DFT results

| Compound | Space group | Functional | Remark | Onset of direct absorption at 1 per μm [eV] | Computed onset above band gap [eV] | Onset of direct absorption at 10 per μm [eV] | Direct absorption at 589 nm [per μm] | Efficiency of an ideal solar cell 0.5 μm thick by direct absorption [%] |
|---|---|---|---|---|---|---|---|---|
| triclinic C14H18O6 | P-1 | r2SCAN+rVV10 shifted to the HSE06 gap | - | 4.29 | 0.04 | 4.55 | 0.00 | 0.0 |
| monoclinic Cu1 O4 S1 | P2_1/m | r2SCAN+rVV10 shifted to the HSE06 gap | - | 3.96 | 0.02 | 3.97 | 0.00 | 0.0 |
| orthorhombic CsFeCl3·2H2O | Pcca | r2SCAN+U shifted to the HSE06 gap | - | 5.09 | 1.05 | 5.79 | 0.00 | 0.0 |
| C16H20BrN | P21 | r2SCAN+rVV10 shifted to the HSE06 gap | - | 4.49 | 0.01 | 4.54 | 0.00 | 0.0 |
| orthorhombic C10H10Cl5FeN2 | Ama2 | r2SCAN+rVV10 shifted to the HSE06 gap | - | 2.99 | 0.04 | 3.64 | 0.00 | 3.6 |
| monoclinic Br5 F1 Rb6 | C2/m | r2SCAN+rVV10 shifted to the HSE06 gap | - | 5.49 | 0.03 | 6.49 | 0.00 | 0.0 |
| monoclinic C9H14O2 | P2_1 | r2SCAN+rVV10 shifted to the HSE06 gap | - | 5.42 | 0.17 | 6.05 | 0.00 | 0.0 |
| orthorhombic In1 Mg1 O3 Rb1 | Cmcm | r2SCAN shifted to the HSE06 gap | - | 3.69 | 0.11 | 4.86 | 0.00 | 0.5 |
| triclinic Cr1 Mn1 O3 | P-1 | r2SCAN+U shifted to the HSE06 gap | - | 2.89 | 0.17 | 2.95 | 0.00 | 5.5 |
| Ba3Lu2O5Se | P4/mmm | r2SCAN shifted to the HSE06 gap | - | 4.23 | 0.57 | 4.92 | 0.00 | 0.0 |
| monoclinic Ba1 F6 Hg1 Pd1 | C2 | r2SCAN shifted to the HSE06 gap | - | 3.87 | 0.35 | 4.61 | 0.00 | 0.2 |
| trigonal Ce1 Cl6 Li1 Rb1 | P-31c | r2SCAN+rVV10 shifted to the HSE06 gap | - | 3.47 | 0.16 | 3.50 | 0.00 | 1.5 |
| monoclinic P2 S6 Sr1 | C2/c | r2SCAN+rVV10 shifted to the HSE06 gap | - | 3.24 | 0.22 | 3.77 | 0.00 | 2.6 |
| triclinic (NH4)2Cu2P6O18·8H2O | P-1 | r2SCAN+rVV10 shifted to the HSE06 gap | - | 4.53 | 0.03 | 6.67 | 0.00 | 0.0 |
| gamma-N | - | r2SCAN+rVV10 shifted to the HSE06 gap | - | 9.80 | 0.68 | 10.24 | 0.00 | 0.0 |
| rhombohedral H1 I2 La1 | R3m | r2SCAN+rVV10 shifted to the HSE06 gap | - | 4.08 | 0.07 | 4.40 | 0.00 | 0.0 |
| tetragonal Al2 Cl8 Yb1 | I4_1/acd | r2SCAN shifted to the HSE06 gap + SOC | - | 3.98 | 0.69 | 9.29 | 0.00 | 0.3 |
| Hg2(HF2)F3 | Cmcm | r2SCAN shifted to the HSE06 gap | - | 3.53 | 0.69 | 4.79 | 0.00 | 0.8 |
| monoclinic Au1 Br5 Rb6 | C2/m | r2SCAN+rVV10 shifted to the HSE06 gap | - | 4.52 | 0.02 | 4.60 | 0.00 | 0.0 |
| C15H14O3 | Pc | r2SCAN+rVV10 shifted to the HSE06 gap | - | 3.05 | 0.02 | 3.06 | 0.00 | 4.0 |
| orthorhombic H4 I1 Na1 | Immm | r2SCAN+rVV10 shifted to the HSE06 gap | - | 5.79 | 0.21 | 5.94 | 0.00 | 0.0 |
| orthorhombic (NH4)2Cd3(SO4)3(OH)2·2H2O | Cmc2_1 | r2SCAN+rVV10 shifted to the HSE06 gap | - | 5.76 | 0.34 | 7.52 | 0.00 | 0.0 |
| rhombohedral H6 Ir1 Nd1 | R-3m | r2SCAN shifted to the HSE06 gap | 4f levels left out | 3.94 | 0.82 | 4.03 | 0.00 | 0.0 |
| tetragonal Ag2 Ca1 F8 | P4/mcc | r2SCAN shifted to the HSE06 gap | - | 3.86 | 0.44 | 4.80 | 0.00 | 0.2 |